Calculated properties

Formula  Symmetry  Method  Remark  Hole eff. mass (directional harmonic avg.) [m_e]
CaSnN2  R-3m  AM05  doubtful: the gap is so narrow that the bands may be inverted  0.790